DFT results

r²SCAN predicts that NaAgCdSiTe$_{4}$ in I$\bar{4}$ has a m$_{e}$* of 0.15 m_e. r²SCAN gives BeZn4Se4Te in Cm a m$_{e}$* of 0.15 m_e. GGA-PBEsol predicts that Na$_{2}$GaI$_{3}$ in Immm (remark: doubtful) has a m$_{e}$* of 0.32 m_e. r²SCAN predicts that Sr4PBiO in I4mm has a m$_{e}$* of 0.27 m_e. GGA-PBEsol predicts that CdSiF$_{6}$ in R$\bar{3}$ has a m$_{e}$* of 0.59 m_e. r²SCAN+D3(BJ) predicts that LaSb$_{2}$O$_{4}$Br in P4/mmm has a m$_{e}$* of 0.27 m_e. MVS predicts that YInSe$_{2}$ in Amm2 (remark: doubtful) has a m$_{e}$* of 0.45 m_e. GGA-PBEsol gives HgZrF$_{6}$ in R$\bar{3}$ (remark: doubtful) a m$_{e}$* of 0.83 m_e. rSCAN gives BeHg$_{3}$S$_{4}$ in P$\bar{4}$3m a m$_{e}$* of 0.11 m_e. GGA-PBEsol gives Ca$_{2}$PdSe in R$\bar{3}$m a m$_{e}$* of 0.09 m_e. r²SCAN+SOC gives Sr2ZrTiN4 in P4mm (remark: doubtful) a m$_{e}$* of 0.35 m_e. HISS gives In2Ga4AlAsSb6 in Cm a m$_{e}$* of 0.06 m_e.